Calculated properties

With HSE06+D3(BJ), we obtain for an O vacancy near the interface of amorphous Al2O3 on SnO(001) (2.6 Å into the amorphous Al2O3 from interface 2, at a site bonded to 3 Al) (remark: one site in one model; one charge is only metastable; a lower structure may be missing; this method missed its lab check) a transition level above valence band of SnO (+2/+1) of 0.49 eV, a transition level below conduction band of SnO (+2/+1) of -0.24 eV, a transition level above valence band of amorphous Al2O3 (+2/+1) of 3.85 eV and a transition level below conduction band of amorphous Al2O3 (+2/+1) of 1.59 eV.